crystal  space group  method  remark  result
La2Ga2TeSe3  Pm, #6  vdW-DF2  -  heat of formation -1.40 eV per atom
Mo2PtNi  P4/mmm  PBEsol  without LO-TO splitting  ω_max(Γ) 218 1/cm